{"compound": "NaLiSeO4", "space_group": "I-4", "method": "PBEsol", "bulk modulus K [GPa]": 33}
{"compound": "Hf2SnS4Se2", "space_group": "Cm", "system": "Se(i)^{0} defect, 27-atom cell, from the pure elements", "method": "rev-vdW-DF2", "ΔE_f [eV]": 1.4}
{"compound": "BaCu3In", "space_group": "I4mm", "method": "r2SCAN", "density of states N(E) averaged over approximately E_F ± 0.4 eV [states/eV per atom]": 0.452}
{"compound": "AuCoS2", "space_group": "R-3m", "method": "TASK", "conduction-band effective mass [m_0]": 0.49}
{"compound": "Sc2Ru3Co", "space_group": "R-3m", "system": "neutral Sc-on-Ru antisite, 24-atom cell, from the pure elements", "method": "PBEsol", "ΔE_f [eV]": 0.2}
{"compound": "WMo3S2Se6", "space_group": "Pm", "system": "Ta substituting for Mo (site 2 of 3), 1 in 6", "method": "M06-SX", "remark": "doubtful: the k-mesh, or the interpolation on it, may be too coarse", "theoretical widest gap in the density of states around E_F [eV]": 0.600, "total spin magnetic moment of the cell [μB]": 0.251, "maximum atom-resolved spin moment [μB]": 0.069}
{"compound": "CaBi2O6", "space_group": "P-31m", "method": "HSE06", "a [Å]": 5.503, "cell length c [Å]": 5.043, "ρ [g/cm^3]": 6.955, "average nearest-neighbor distance [Å]": 2.131, "shortest nearest-neighbor distance [Å]": 2.094}
{"compound": "TiSnS4", "space_group": "P21/c", "system": "(001) surface, 9.1 Å film", "method": "HSE06", "remark": "doubtful: it includes the strain energy of another functional's geometry", "surface energy γ [J m-2]": -0.4}
{"compound": "double perovskite Sr2GdRuO6", "method": "HSE06", "remark": "not the ground state", "theoretical widest gap in the density of states around E_F [eV]": 2.240, "theoretical energy separation between the highest filled and lowest empty states [eV]": 2.240, "maximum atom-resolved spin moment [μB]": 6.839}
{"compound": "Ca5Zn3", "space_group": "Fmmm", "system": "Mg(Zn) defect (site 2 of 3), 1 in 12", "method": "HSE06", "density of states N(E) averaged over approximately E_F ± 0.4 eV [states/eV per atom]": 0.679}
{"compound": "MgZn2O3", "space_group": "Cc", "method": "r2SCAN", "V/N [Å³/atom]": 12}
{"compound": "CeCuOTe (100) surface", "space_group": "P4/nmm", "system": "6.0 Å film", "method": "r2SCAN", "electron affinity χ [eV]": 2.5}
{"compound": "Pd5PtGe3", "space_group": "Amm2", "method": "r2SCAN", "mean bond length at the Pd site for 10-fold coordination [Å]": 2.771}
{"compound": "Ni2AuGa", "system": "(100) film, about 9 Å thick (on the ordered crystal's own axes), with Pt for the outermost Ni", "method": "PBEsol", "WF [eV]": 5.0}
{"compound": "Ba2HfOS3 (010) surface", "space_group": "Immm", "system": "12.4 Å film", "method": "HSEsol", "theoretical band gap [eV]": 2.2}
{"compound": "Ga4Al3N5P2", "space_group": "Cm", "system": "Va(Al)^{0} defect (site 1 of 3), 28-atom cell", "method": "SOGGA", "remark": "doubtful", "total spin magnetic moment of the cell [μB]": 0.382, "maximum atom-resolved spin moment [μB]": 0.106}